Calculated properties

## Si on Zr's site in a stack of orthorhombic Hf0.5Zr0.5O2 between TiN(111) electrodes with 5.6 more O per nm², 3.2 Å from the electrode's outer plane at interface 2, in the orthorhombic Hf0.5Zr0.5O2, at a site bonded to 6 O, 6.3×10¹³ per cm²
DFT (PBEsol) results
remark: one site in one model
change in the electrode's Bader electron count caused by the defect: 0.02
Bader partial charge of Si: 3.21 e

## F_O in the TiN(001)–m-HfO2(010)–TiN(001) capacitor stack with 3.7 surplus O per nm², 2.0 Å from the electrode's outer plane at interface 1, at a site bonded to 2 Hf + 1 Ti, 9.4×10¹³ per cm²
DFT (PBEsol) results
remark: one site in one model
change in the electrode's Bader electron count caused by the defect: 0.39
Bader partial charge of F: -0.81 e